DFT (PBEsol) run on GaIn3P2Sb2 in R3m, Ge_Ga, 1 in every 4 substituted finished: near-Fermi-level density of states (DOS, window half-width ≈ 0.4 eV) = 0.139 states/eV per atom